{"formula": "TlAlF6", "sg": "No. 148", "xc": "r2SCAN with spin-orbit coupling", "VB-edge spin splitting Δv from r2SCAN [meV]": 0.000, "r2SCAN Rashba coefficient αR at the valence band maximum [eV Å]": 0.00, "spin splitting at the bottom of the conduction band with the r2SCAN meta-GGA [meV]": 0.000, "Rashba coupling strength αR at the bottom of the conduction band in r2SCAN [eV Å]": 0.00, "valley splitting Δv of the valence band edge at the r²SCAN level [meV]": 0.000}
{"formula": "Si7P6S2", "sg": "P2/m", "xc": "r2SCAN", "crystal density [g/cm^3]": 1.96, "ΔE vs. competing phases [meV per atom]": 43, "energy of cohesion [eV/atom]": 4.18}
{"formula": "crystal of GaAs with zinc doping of 10^18.2 per cm³, thermally annealed at 475 °C following 640 °C growth at anion share 0.4 under hydrogen at 10^−1 bar", "xc": "VASP (PBEsol with hybrid band edges)", "remark": "in holes, at the solubility limit", "log10 of the maximum achievable doping in cm⁻³": 19.38}
{"formula": "kesterite CZGeS", "xc": "HSE06+D3", "theoretical Eg (direct) [eV]": 2.16, "crystal density [g/cm^3]": 4.50, "ΔE vs. competing phases [meV per atom]": -18, "observed": "band gap = 1.85 eV (kesterite, direct); Cu2ZnGeS4 (orthorhombic, Pmn21): density = 4.37 g/cm³ (experimental density)"}
{"formula": "ZnTe, doped with 10^20.2 cm⁻³ P, grown at 1000 °C with anion share 0.3 and 10^−1 bar of hydrogen, annealed at 500 °C", "xc": "VASP (PBEsol with hybrid band edges)", "log10 of the free hole concentration p in cm⁻³": 20.07, "solid solubility as log10(atoms/cm³)": 19.32, "supersaturation Δμ [eV]": 0.434}
{"formula": "H in the Cu matrix with 1000 ppm Ti solute at a temperature of 275 °C", "xc": "PBE", "E_mig [eV]": 0.355, "E_bind (trap) [eV]": 0.177}
{"formula": "LiBaPO4 (lithium barium orthophosphate)", "sg": "No. 173", "xc": "r2SCAN", "V/N [Å^3/atom]": 14.1}
{"formula": "SnS2 (stannic sulfide)", "sg": "No. 227", "xc": "r2SCAN+rVV10", "V/N [Å^3/atom]": 23.2}
{"formula": "Sn in Al28Ga19In1N48", "xc": "Our DFT code (r2SCAN, Freysoldt)", "depth of E(+/−) [eV]": -0.0990, "effective correlation energy U [eV]": 0.285, "E_opt [eV]": 1.12}
{"formula": "ScTiCu4", "sg": "No. 129", "xc": "PBE", "crystal density [g/cm^3]": 6.61, "ΔE vs. competing phases [meV per atom]": 64, "energy of cohesion [eV/atom]": 4.05, "D(EF) [per eV per atom]": 0.62}
{"formula": "Au", "sg": "P63/mmc", "case": "(10-10) surface", "xc": "r2SCAN", "WF [eV]": 5.14, "observed": "Au (Fm-3m): work function = 4.9 eV (293 K, typical value)"}
{"formula": "ZrO2: monoclinic ZrO2 with 1 Cl, 1 Nb and 1 O added, and 1 Zr removed, structure 04bbca", "xc": "Our DFT code (PBEsol)", "energy relative to the starting structure [eV]": 0.67}